Simulation summary

When the (100) surface of KHSe3 in P-1 (6.3 Å film) is calculated with PBEsol, the calculated band gap is 0.97 eV.
We ran r2SCAN on an O dopant on a F site (O_F) (next to 2 Cd) in ordered RbMg₀.₅Cd₀.₅F₃ in P4/mmm, No. 123 (1/18 substitution) and found that its substitution energy is 3.88 eV.
When a (010)-oriented surface of Sr₂Cu in Pnma, No. 62 (6.4 Å slab) is calculated with r²SCAN+SOC, the work function is 2.72 eV.
When V4NiGa in Cmmm is calculated with PBEsol, the density of states within about 0.2 eV of the Fermi level is 0.725 states/eV per atom, the shear modulus (Hill average) is 77.65 GPa, the Young's modulus (Hill average) is 205.6 GPa, the Poisson's ratio (Hill average) is 0.324, the longitudinal speed of sound in a polycrystal is 6.383 km/s and the transverse speed of sound in a polycrystal is 3.257 km/s.
We ran PBEsol on a (001)-oriented surface of CmAs in Fm3̄m, No. 225 (5.8 Å slab) and found that its density of states within about 0.2 eV of the Fermi level is 0.163 states/eV per atom and its largest spin moment on one atom is 6.660 μB.
We ran r2SCAN on a Mn dopant on a Cu site (Mn_Cu) (site 1 of 2) in AgCu₆In in P6̄m2, No. 187 (1/18 substitution) and found that its lattice constant a is 5.365 Å, its lattice constant c is 4.341 Å, its mean distance from the doped site to its 12 nearest neighbours is 2.693 Å and its change in volume per atom is 1.263 %.
We ran r2SCAN on ordered Hf₀.₅Zr₀.₅Sb₀.₅As₀.₅ in P6₃mc, No. 186 and found that its density of states within about 0.4 eV of the Fermi level is 0.298 states/eV per atom.
We ran PBEsol on a neutral vacant O site (Va_O) (site 3 of 4) in MgCu₂P₂O₈ in C2, No. 5 (vs. pure elements, 52 atoms/cell) and found that its formation energy is 2.64 eV.
We ran PBEsol on an Al dopant on a Si site (Al_Si) in Co₂HfSi₂ in I4/mmm, No. 139 (1/10 substitution) and found that its substitution energy is 1.31 eV.
When a Se dopant on an Ir site (Se_Ir) in IrO₂ in Pa3̄, No. 205 (Se doping level: 6.25%) is calculated with HSE06, the density of states within about 0.4 eV of the Fermi level is 0.437 states/eV per atom.
We ran PBEsol on a Br dopant on a N site (Br_N) in MoN in P3m1, No. 156 (1/18 substitution) and found that its substitution energy is 6.22 eV.
We ran PBEsol on a neutral vacant Br site (Va_Br) in Ba₂F₂BrI in P4mm, No. 99 (24-atom supercell) and found that its net spin moment of the cell is 1 μB and its largest spin moment on one atom is 0.021 μB.
When a neutral vacant Zr site (Va_Zr) (next to 6 S) in Zr₂Sn₃S₅Se₅ in P3m1, No. 156 (vs. pure elements, 45 atoms/cell) is calculated with HSE06+D3(BJ) (remark: doubtful: it includes the strain energy of another functional's geometry), the formation energy is 9.44 eV.
When TiTaPt₂Al₄ in Pmm2, No. 25 is calculated with r²SCAN+SOC, the density of states within about 0.4 eV of the Fermi level is 0.577 states/eV per atom.
We ran r2SCAN on a (101̄0)-oriented surface of ScPtNiGa in P6₃mc, No. 186 (3.6 Å slab) (remark: doubtful) and found that its density of states within about 0.2 eV of the Fermi level is 0.675 states/eV per atom.
We ran PET-OMAD-S (machine-learned potential) on the (110) surface of Mg4In3Ga in P4/mmm (11.3 Å film) and found that its surface energy is 0.60 J/m².